{"compound": "atomic F adsorbed on α-cristobalite SiO2(101) with 4.9 NH2 per nm²", "system": "coverage 0.61 per nm², reacted: HF (with H from the surface, unbound)", "method": "ωB97M-V//r2SCAN+rVV10", "remark": "not checked against measurements; the surface is metastable, as it has a lower form; other products may be lower", "reaction energy for chemisorption from the gas, with reaction at the surface (negative = exothermic) [eV]": -1.54}
{"compound": "near-interfacial V_O defect with one Cl atom added, a-HfO2 on a-In2O3", "system": "d_int = 0.0 Å (in a-HfO2, from interface #1)", "method": "HSE", "remark": "one site in one model; a lower structure may be missing; not checked against measurements", "Cl binding energy with EF at the valence band edge of a-In2O3 (free-atom reference, positive = bound) [eV]": -0.06, "chlorine binding energy (positive when bound, relative to the free atom) for a midgap Fermi level in amorphous In2O3 [eV]": 0.96, "detachment energy of chlorine as a free atom when the Fermi level lies at the conduction band edge of amorphous In2O3 [eV]": 1.98}
{"compound": "amorphous InGaZnO4 (cooled at 270 K/ps)", "system": "O atom (bonded to 1 In, 1 Ga and 2 Zn at 1.87 to 2.16 Å), defect-free, quenched sample 1", "method": "r²SCAN", "remark": "such values missed their lab check; a learned potential made the glass; the sign means little, as η is near 1", "oxygen-17 quadrupolar coupling C_Q [MHz]": 3.32, "ηQ": 0.90}
{"compound": "gaseous GaCl(OiPr)⁺", "system": "cation of: chloro(isopropoxo)gallium", "method": "ωB97M-V//ωB97X-D3(BJ)", "remark": "the ion is at best metastable", "2S+1 (ground state)": 1}
{"compound": "thermal ALD of Mo on Mo(110) from Mo(CH2CHCH2)4, then N2H4", "system": "doses: 10 Pa for 2 s then 100 Pa for 10 s, with 5 s purges", "method": "a mean-field microkinetic model on optB88-vdW//rev-vdW-DF2 (worse than guessing on published processes)", "remark": "this model missed its lab check; the precursor already loosens a ligand as it lands; the model has no sink for the precursor's carbon, so any that stays limits growth; saturation is unsure, as dense layers rebuild the surface; no growth of Mo, with solid C favoured; that may be false, as this functional puts deposition too far uphill", "net growth per cycle (GPC) of Mo at 200 °C [atoms/nm²]": 0.00, "net growth per cycle (GPC) of Mo at 400 °C [atoms/nm²]": 0.12}
{"compound": "Si(110) surface with all other surface sites capped by H", "system": "reaction GeH2(g) → GeH2* (addition to dangling bonds; the Ge atom bridges the two sites) at two bonded surface atoms (bare Ge and bare Ge), surface cell area 1.25 nm²", "method": "r2SCAN+rVV10", "remark": "not checked against measurements", "reaction energy ΔE, separated reactants → product [eV]": -2.40}
{"compound": "Ag adsorbed on free-standing single-layer 2H-MoSe2", "method": "HSE", "most positive stable charge state [e]": 1, "most negative stable charge state [e]": 0.00}
{"compound": "gas-phase reaction Ru(cod)(CO)3 → Ru(CO)3 + cod", "system": "cod: 1,5-cyclooctadiene", "method": "ωB97M-V//PBE0-D3(BJ)", "remark": "not checked against measurements", "bond dissociation energy at 298 K (as an enthalpy) [kJ/mol]": 242.8, "ΔG (298 K, 1 bar) [kJ/mol]": 183, "ΔG (500 K, 1 bar) [kJ/mol]": 141, "ΔG (700 K, 1 bar) [kJ/mol]": 99}
{"compound": "elementary step N2H4* → NH2NH* + H* on F-covered Ir(111) with 13.6 preadsorbed F atoms per nm²", "system": "1.03 nm² surface supercell", "method": "harmonic transition-state theory on RPBE//rev-vdW-DF2", "remark": "any barrier to entering the layer is left out", "log10 of the reactive sticking probability at 300 °C, assuming no blocking by the layer": 0.0}
{"compound": "bare monoclinic HfO2(-111)", "system": "reaction HfCl3* → HfCl2* + Cl* (further dissociation; following HfCl4 → HfCl3* + Cl*; the grafted Hf is bonded to two O of the surface), 1.31 nm² cell", "method": "r2SCAN+rVV10", "remark": "not checked against measurements; the initial surface has a lower form", "energy of reaction [eV]": 0.35, "reaction energy to the product at the most stable site found [eV]": 0.27}
{"compound": "CH3CH(CH2)CH3 transfer from adsorbed CpAl(CH3CH(CH2)CH3)2 to the Al/Ni-terminated NiAl(110) surface to leave adsorbed CpAl(CH3CH(CH2)CH3)", "method": "r2SCAN+rVV10//rev-vdW-DF2", "remark": "this method puts whole depositions too far uphill", "energy of reaction with all species adsorbed separately [eV]": -0.25}
{"compound": "amorphous In-Ga-Zn oxide (In:Ga:Zn = 2:1:1)", "system": "O atom (bonded to 3 In and 1 Ga; 2.62 Å from the defect) at an O vacancy holding two H (charge +2; as one H on metal and a hydroxyl; the missing O was bonded to 1 In, 1 Ga and 2 Zn; nearest metals In at 1.8 Å, Zn at 2.0 Å, Zn at 2.2 Å, Ga at 2.4 Å and Zn at 3.6 Å)", "method": "r²SCAN", "remark": "not checked against measurements; a learned potential made the glass; without the cell's charged background, about 0.2 eV higher per unit of positive charge; with the core hole its sign may differ", "initial-state O 1s core-level binding energy shift relative to the O average in the defect-free film [eV]": 0.91, "initial-state O 1s core-level shift (CLS) from the same atom's binding energy in the pristine structure [eV]": 0.68}
{"compound": "non-crystalline In–Ga–Zn oxide with [In]:[Ga]:[Zn] = 1:3:6", "system": "O atom (bonded to 2 Ga and 2 Zn; to 1 Ga and 2 Zn without the defect; 2.74 Å from the defect) at interstitial H (charge -1; as H on metal; nearest metals Zn at 1.6 Å, Zn at 1.7 Å, Zn at 2.7 Å, Zn at 3.0 Å and Zn at 3.0 Å)", "method": "r²SCAN", "remark": "such values missed their lab check; a learned potential made the glass; usually not the lowest form at this charge", "oxygen-17 quadrupolar coupling C_Q [MHz]": -2.91, "ηQ": 0.62}
{"compound": "non-crystalline In–Ga–Zn oxide with [In]:[Ga]:[Zn] = 3:1:2", "system": "O atom (bonded to 1 In, 1 Ga and 2 Zn at 1.93 to 2.25 Å), defect-free, melt-quenched sample 6", "method": "LAK on r2SCAN geometries", "remark": "such values missed their lab check; a learned potential made the glass", "oxygen-17 quadrupolar coupling C_Q [MHz]": 1.50}
{"compound": "P segregated to the coincidence interface between Rh(111) and N-terminated wurtzite AlN(000-1)", "system": "Γ = 1/0.75 atoms/nm², 4:3 interface supercell, twisted by 30°, AlN lattice strained -0.1% and -0.1%", "method": "GGA-PBEsol", "remark": "the same calculation in r2SCAN missed its lab check; an idealized interface, with no sites tried inside the AlN", "solute-induced change in the work of separation per solute atom in the Rice-Wang model, solute on the Rh side after fracture (negative = embrittling) [eV]": -0.33}
{"compound": "phosphosilicate glass (P/Si molar ratio 0.125, simulated as Si32P4O74)", "system": "reaction P-O + H2 → P-H + H-O of one molecule with one P-O bond, attack on P with 4 O ligands, at one bond of length 1.58 Å selected for a low TS, leaving O attached to 1 P and 1 Si at 143° relative to the bond", "method": "PBE0-D3(BJ) on r2SCAN+rVV10 geometries", "remark": "the glass is a bond-switching model; the highest of 2 saddles; the H passes by way of another atom; a higher saddle may lie on the way", "calculated gamma-point energy gap of the simulation cell at the TS geometry [eV]": 6.10}
{"compound": "amorphous In-Ga oxide (In:Ga = 1:1)", "system": "In atom (neighbours O at 2.11, 2.17, 2.20, 2.22, 2.22 and 2.22 Å; nearest metal Ga at 3.02 Å; 5.08 Å from the defect) at an O vacancy (charge +1; the missing O was bonded to 1 In and 2 Ga; nearest metals Ga at 1.8 Å, Ga at 1.9 Å, In at 2.3 Å, In at 3.5 Å and Ga at 3.6 Å)", "method": "r²SCAN", "remark": "not checked against measurements; a learned potential made the glass; this method's Ga and In couplings were 30 to 70% too small in two measured radicals; the isotropic part lacks core polarization; this form is never the stable one in HSE06", "¹¹⁵In isotropic hyperfine coupling constant [MHz]": 53.2, "¹¹⁵In hyperfine coupling tensor principal component (smallest in magnitude) [MHz]": 51.1, "¹¹⁵In hyperfine coupling tensor principal component (intermediate in magnitude) [MHz]": 51.3, "largest-magnitude principal value of the ¹¹⁵In hyperfine tensor [MHz]": 57.2}
{"compound": "rutile TiO2 with 2 Ti replaced by Al and 1 oxygen vacancy in a supercell of 8 formula units", "system": "lowest arrangement found, (100) film at 0% biaxial strain, space group Cm, the ideal rutile cell's axes, single domain at 0 K and fixed strain", "method": "LDA", "remark": "the same calculation in r2SCAN+rVV10 missed its lab check; undoped rutile TiO2 comes out much too soft", "lowest principal static k-value": 27.8, "intermediate principal value of the static permittivity tensor": 34.4, "maximum static dielectric eigenvalue ε_max": 67.4}
{"compound": "Ru(0001), with a quarter layer of O in hcp hollows (2×2)", "system": "surface Ru atom (bonded to H and 9 Ru, and to S of the adsorbate; 1.2 Å below the adsorbate-free surface's top heavy atom) beside the adsorbed product of the step H2S → SH* + H* (H2S dissociates at a bond to H), coverage 0.99 per nm²", "method": "r2SCAN ΔSCF on r2SCAN+rVV10 geometries", "remark": "the product may have lower forms", "EB(Ru 3d5/2) (EF = 0, calibrated to one experimental line) [eV]": 279.81, "Ru 3d5/2 chemical shift referenced to the substrate's own Ru 3d5/2 line [eV]": -0.18, "initial-state term of ΔEB(Ru 3d5/2) relative to the substrate line [eV]": -0.17, "relaxation contribution to the Ru 3d5/2 chemical shift with respect to the substrate peak [eV]": -0.01}
{"compound": "a shorted capacitor of tetragonal (P4mm) BaTiO3 (001) between Al(001) electrodes", "system": "17 cation planes thick, ending in BaO, fcc Al strained to fit the film, abrupt single-domain model, planes counted from the interface that the polarization points away from", "method": "r2SCAN+rVV10", "remark": "not checked against measurements; an electrode reconstructed", "Fermi-level density of states of cation layer 13 [per eV per cation]": 0.012, "Fermi-level density of states of cation layer 14 [per eV per cation]": 0.77, "Fermi-level density of states of cation layer 15 [per eV per cation]": 0.0087, "Fermi-level density of states of cation layer 16 [per eV per cation]": 0.65, "Fermi-level density of states of cation layer 17 [per eV per cation]": 0.010}
{"compound": "rutile SnO2", "space_group": "P42/mnm", "system": "K on Sn's site", "method": "DD-RSH-CAM", "shortest K–O bond length, q = -3 [Å]": 2.31, "Δr(K) from the lattice site, q = -3 [Å]": 0.09}
{"compound": "SiGe (space group F-43m) doped with 7.3×10²⁰ cm⁻³ In occupying 3.12% of the Ge sublattice", "system": "long-range-ordered alloy, regularly spaced neutral dopants, constrained to the pristine r2SCAN cell, no SO coupling", "method": "TASK on r2SCAN geometries", "remark": "not checked against measurements", "carrier group velocity at the Fermi surface divided by that of the pristine host band, corrected for the array's zone folding": 0.98, "spectral weight retained by the unfolded band at EF [%]": 82, "contribution of indium orbitals to the band on the Fermi surface (FS) [%]": 7.3, "replaced-atom character of the undoped band at the Fermi surface [%]": 1.9}
{"compound": "Be-alloyed rock-salt MgO containing 1 Be in place of Mg per 16 formula units", "system": "(111) film at +2% biaxial strain, space group Cm, pseudocubic axes a ≤ b ≤ c", "method": "LDA", "remark": "the same calculation in r2SCAN+rVV10 missed its lab check; r2SCAN+rVV10 missed a lab check of how strain shifts anatase's soft mode", "soft TO mode frequency for E ∥ a [cm-1]": 366, "polar soft-mode frequency ωSM along b [cm-1]": 366, "soft-mode frequency (E ∥ c) [cm-1]": 366, "ratio of the soft-mode dielectric strength to the ionic permittivity along a": 0.12, "soft-mode fraction of the ionic dielectric constant along b": 0.10, "Δε_soft/ε_ion along c": 0.10}
{"compound": "gas-phase dissociative electron attachment e⁻ + TiH(NHMe)3 → TiH(NHMe)2 + NHMe⁻", "method": "PBE0-D3(BJ)//ωB97X-D3(BJ)", "remark": "not checked against measurements", "thermodynamic threshold energy at 0 K [eV]": 3.23}
{"compound": "PbTe", "space_group": "Fm-3m", "system": "slip by 1/2[1-10] on (110)", "method": "PBEsol on r2SCAN geometries", "remark": "not checked against measurements; the crystal is soft or unstable, so it depends on the cell's height", "γ_usf with in-plane atomic positions held fixed and relaxation along the plane normal [mJ/m²]": 386}
{"compound": "fragmentation of gaseous (CH2SiH3)2⁺ to SiH3CH2CH2SiH2⁺ and a neutral H atom", "system": "parent molecule: 1,4-disilabutane", "method": "ωB97M-V//ωB97X-D3(BJ)", "remark": "not checked against measurements", "reaction energy for dissociation at 0 K [eV]": 0.98}
{"compound": "Rh(EtCp)(chd)/purge/H2O/purge sequence for thermal Rh ALD on Rh(111)", "system": "doses: 10 Pa for 2 s then 100 Pa for 10 s, with 5 s purges, chd: 1,3-cyclohexadiene", "method": "a mean-field microkinetic model on rev-vdW-DF2 (worse than guessing on published processes)", "remark": "this model missed its lab check; the model has no sink for the precursor's carbon, so any that stays limits growth; rests on which adsorbates are assumed to crowd each other; the precursor may go on decomposing, so the real window may end far lower; the film may be impure", "ALD window lower temperature limit, 50–400 °C scan [°C]": 350}
{"compound": "gaseous GaEt3(C2H4)", "method": "PBE0-D3(BJ)", "shortest centre–ligand Ga–C bond length [Å]": 1.988, "longest Ga–C coordination distance at the Ga center [Å]": 2.774, "IAO atomic charge at the Ga center [e]": 0.80, "Bader charge of the central Ga atom [e]": 1.28}
{"compound": "β-Si3N4(0001) with 6.0 OH and 6.0 NH per nm²", "system": "reaction O-[C3H9Si]* + HfCl4 → O-HfCl3* + [C3H9Si]Cl at a full inhibitor layer of (dimethylamino)trimethylsilane (bound by SiMe3(NMe2) + H* → SiC3H9* + C2H7N; 2.0 per nm²), 1.50 nm² cell", "method": "r2SCAN+rVV10", "remark": "the slab has a lower form", "transition-state Si–Cl distance (reacting atoms) [Å]": 2.50, "transition-state Hf–O distance (reacting atoms) [Å]": 2.19, "transition-state Si–O distance (reacting atoms) [Å]": 2.32, "transition-state Hf–Cl distance (reacting atoms) [Å]": 2.46}
{"compound": "wurtzite-structure GaN with 50% of its cation sites occupied by Sc", "system": "zero stress, one Ga24Sc24N48 special quasirandom structure (SQS)", "method": "HSE", "remark": "not checked against measurements", "static dielectric constant in the c-plane, strain-clamped": 10.67, "ε∥(0) for E ∥ c at fixed strain": 14.69}
{"compound": "IrSi (iridium monosilicide)", "space_group": "Pnma, no. 62", "system": "V_Ir–N complex, N coordination: 3 Si + 1 Ir", "method": "RPBE on rescaled r2SCAN geometries", "remark": "not checked against measurements", "binding energy Eb between the vacancy and the N interstitial (zero-point vibrations omitted, positive if binding is favourable) [eV]": 1.61, "trapping energy of interstitial nitrogen at the vacancy (positive if trapping is favourable, including r2SCAN zero-point energy) [eV]": 1.62}
{"compound": "N vacancy near the pseudomorphic Al0.25Ga0.75N/GaN(0001) interface", "system": "d = 3.6 Å from interface 2 into GaN, (000-1) N-face of GaN abutting Al0.25Ga0.75N, NN: 4 Ga", "method": "HSE", "remark": "one site in one model; a metastable level; this method missed its lab check", "E(+2/+1) − EV, with EV of Al0.25Ga0.75N [eV]": 0.60, "CTL (+2/+1) depth below the Al0.25Ga0.75N CBM [eV]": 3.12}